## cubic Y$_{2}$O$_{3}$ in Ia$\bar{3}$, neutral interstitial hydrogen, 40-atom cell, Y-rich growth conditions
WC results
remark: doubtful: it includes the strain energy of another functional's geometry
defect formation energy: 2.06 eV

## (1 1 0) cubic InN surface in F$\bar{4}$3m, 7.1 Å thick film
HSE results
electron affinity: 4.60 eV
expt.: InN (P63mc): electron affinity = 5.8 eV

## triclinic InSc$_{3}$La$_{4}$O$_{12}$ in P$\bar{1}$
GGA-PBE results
remark: doubtful: it includes the strain energy of another functional's geometry
energy of formation: -3.26 eV per atom

## hexagonal GaInS$_{2}$ in P6$_{3}$mc
PET-OMat-S+D3(BJ) (machine-learned potential) results
energy of formation: -0.63 eV per atom

## SnPbSe$_{2}$, two-dimensional (2D) nanosheet
HSE06@PBE results
computed band gap: 1.31 eV

## tetragonal InScN$_{2}$ in P4/mmm
GW (G₀W₀@PBE) results
computed band gap: 0.78 eV

## Sb2FeGaO6 in R3
GGA-PBE results
lattice constant a: 5.652 Å
lattice constant c: 14.51 Å

## orthorhombic In$_{2}$AlSc$_{3}$Y$_{2}$N$_{8}$ in Pmm2
GGA-PBE results
remark: doubtful: the cell and its end members may not have kept one structure
energy of mixing from Y2Sc3In3N8 and Y2Sc3Al3N8 in the Pmm2 structure: 4.399 meV/atom

## SnGeSi2O8 in P1
GGA-PBE results
density: 3.187 g/cm³
mean distance to the nearest neighbour: 1.690 Å
lattice constant a: 5.136 Å
lattice constant b: 5.143 Å
lattice constant c: 7.407 Å
mean distance from Sn to its 4 nearest neighbours: 1.968 Å

## trigonal AlInPSb in P3m1
PET-MAD-S 1.6 (machine-learned potential) results
shear modulus (Hill average): 25.47 GPa
Young's modulus (Hill average): 66.49 GPa
elastic constant C11: 86.97 GPa
elastic constant C12: 39.95 GPa
elastic constant C13: 35.40 GPa
elastic constant C33: 120.9 GPa

## NbWCN in P3m1, (11-20) surface, 5.9 Å film
BLYP results
work function: 3.63 eV

## NaBiAsBr in R3m
SevenNet-0+D3(BJ) (machine-learned potential) results
lowest optical phonon at the zone centre (negative if imaginary): 41.38 cm⁻¹

## rhombohedral InLi$_{4}$Na$_{2}$Sb in R$\bar{3}$m, neutral missing sodium atom, supercell of 32 atoms
AM05 results
density of states within about 0.4 eV of the Fermi level: 0.332 states/eV per atom

## hexagonal AlHf$_{4}$N$_{3}$ in P6$_{3}$/mmc, neutral aluminum on the nitrogen site (site 1 of 2), supercell of 48 atoms
GGA-PBE results
density of states within about 0.4 eV of the Fermi level: 0.258 states/eV per atom

## orthorhombic Mo$_{2}$NbTaP$_{4}$ in Amm2
r²SCAN results
density of states within about 0.4 eV of the Fermi level: 0.419 states/eV per atom

## trigonal Zr$_{2}$Rb$_{2}$KCsF$_{12}$ in P3m1
HSE06@PBE results
computed band gap: 9.49 eV

## fcc Ir in Fm$\bar{3}$m, substitutional zinc atom, substituted fraction x = 1/27
GGA-PBE results
lattice constant a: 3.871 Å
mean distance from the doped site to its 12 nearest neighbours: 2.739 Å
change in volume per atom: -0.075 %

## (1 0 0) tetragonal Co$_{2}$CaP$_{2}$ surface in I4/mmm, 7.6 Å thick film
GGA-PBEsol results
net moment: 0.00 μB per atom

## 3R-NbS$_{2}$ in R3m, two-dimensional (2D) nanosheet, 3-layer
PBE+D3(BJ) results
cleavage energy: 0.58 J/m²

## orthorhombic GeTe in Pnma
GGA-PBE results
lattice constant a: 12.12 Å
lattice constant b: 4.230 Å
lattice constant c: 4.308 Å
density: 6.024 g/cm³
mean distance to the nearest neighbour: 2.879 Å
shortest distance between two atoms: 2.879 Å
expt.: GeTe (rhombohedral, R3m): density = 6.19 g/cm³

## beta-Ge3N4 in P63/m, Se substituting for N (site 1 of 2), 1 in 16
MS2 results
remark: doubtful: it includes the strain energy of another functional's geometry
substitution energy: 3.24 eV

## orthorhombic SnSiO$_{4}$ in C222$_{1}$, neutral missing tin atom, 24-site supercell, all Δμ = 0 relative to the elemental phases
r²SCAN results
defect formation energy: 11.26 eV

## orthorhombic NbTaN$_{2}$ in Pmma, neutral missing nitrogen atom (next to 4 Nb and 2 Ta), supercell of 32 atoms
GGA-PBEsol results
mean outward shift of the defect site's first shell of neighbours: -0.004 Å
largest shift of a host atom: 0.037 Å

## (0 1 0) monoclinic Bi$_{2}$Ba$_{2}$O$_{2}$Se$_{3}$ surface in C2/m, 6.2 Å thick film
GGA-PBE results
work function: 3.65 eV